## ordered AgSe0.5S1.5 (Cc)
HSE06 results
calculated smallest direct gap: 2.28 eV
calculated Eg^SOC: 2.26 eV

## CdZnTiO4 (Cmcm)
r2SCAN results
calculated bandgap: 3.1 eV